First-principles data

ordered Cs0.5Rb0.5CaBi [No. 99] by LDA → incompressibility 20 GPa
orthorhombic CuGeO3 by MS-PBEl (remark: not the ground state) → maximum spin magnetic moment on a single atom 0.017 μB
Bi2SOTe [I-4m2] by rMS-RPBEl (remark: doubtful: it includes the strain energy of another functional's geometry) → ΔH_mix relative to Bi2O2Te (I4/mmm) and Bi2S2Te (I4/mmm) 176.5 meV/atom
I6Na2Tc [No. 148] by MACE-MPA-0 (machine-learned potential) (remark: doubtful: it includes the strain energy of another functional's geometry) → formation energy per atom -0.74 eV/atom
AuO2Rh [No. 194], neutral gold-on-rhodium antisite (Au(Rh)), 32-atom cell by HSE12s → calculated max. energy gap near E_F 0.937 eV, calculated gap between the highest occupied and lowest unoccupied levels 0.937 eV, total spin magnetic moment of the cell 2 μB, maximum spin magnetic moment on a single atom 0.951 μB
Al3As6Ga2In [No. 146], phosphorus at the arsenic position (P(As)) (site 2 of 4), 1 in 24 by GGA-PBEsol → substitution energy E_sub -0.21 eV
Al4Co2Mn [No. 166], neutral cobalt-on-manganese antisite (Co(Mn)), 42-atom cell, from the pure elements by r²SCAN → formation enthalpy 0.18 eV
Y5AuTe4, (001) film, about 9 Å thick (on the ordered crystal's own axes), with Gd for the outermost Y by HISS → net spin moment 2.48 Bohr magnetons per atom